Computed values

the dissociation of adsorbed CH2 into adsorbed CH and H on C-precovered Ir(111) (3.9 C atoms per nm²) (1.03 nm² cell) was studied in RPBE//rev-vdW-DF2 (remark: the search may have missed a lower arrangement of the layer; the clean surface's value is doubtful), where its energy of the transition state less that on the clean surface, both relative to the gas equals 0.31 eV.
the reaction Ru(tmm)(CO)3* → Ru(tmm)(CO)2* + CO* on Ru(0001) precovered with 7.5 NH per nm² (1.59 nm² cell, tmm: trimethylenemethane) was studied in rev-vdW-DF2 (remark: this method missed its lab check on clean surfaces' barriers; the barrier may be too high, as the path starts above the reactants' lowest state; an earlier saddle may be higher; the clean surface's value is doubtful), where its energy of the transition state less that on the clean surface, both relative to the gas equals 1.10 eV.
Within RPBE//rev-vdW-DF2, the reaction MoH2Cp2* → MoH2(Cp)* + (Cp)* on Mo(110) precovered with 6.8 O per nm² (1.75 nm² cell) (remark: the clean surface was searched harder than the layer; the clean surface's value is doubtful) is found to have an energy of the transition state less that on the clean surface, both relative to the gas of 1.66 eV.
Within r²SCAN+rVV10//rev-vdW-DF2, N2(a) → 2 N(a) over Rh(111) predosed with O to 9.9 atoms/nm² (1.01 nm² cell) (remark: the same calculation in rev-vdW-DF2 missed its lab check on clean surfaces' barriers; the barrier may be too high, as the path starts above the reactants' lowest state; the layer rearranges into a higher form than its reference, and a lower one may exist; the search may have missed a lower arrangement of the layer; the slab's lower magnetic state isn't used; it binds differently on the clean surface) is found to have an energy of the transition state less that on the clean surface, both relative to the gas of 2.08 eV.